BEEF-vdW predicts that CaNiSi3 (I4mm) has a density of states within about 0.2 eV of the Fermi energy of 0.291 states/eV per atom.